crystal; space group; theory; remark; mean nearest-neighbor distance dNN(F) [Å]
LuAlH5F; I4mm; HSE06; doubtful: two programs disagree under PBEsol; 1.847